Computed values

* BaNa2S2Se2Sn in C2: r2SCAN meta-GGA formation energy -1.37 eV atom⁻¹
* Ag3NiPd in P2/m: SevenNet-0 (machine-learned potential) formation energy 0.08 eV atom⁻¹
* Cd2HgSSe2 in P3m1: DFT (PBEsol) formation energy -0.46 eV atom⁻¹
* BiBr6InRb2 in R3: DFT (PBEsol) formation energy -1.28 eV atom⁻¹